SrRuO3 (Pnma), transition: Curie by DFT (PBE) -> ratio of spin-disordered to spin-ordered local moment magnitude 79 %, pressure change ΔP induced by magnetic disorder -0.5 GPa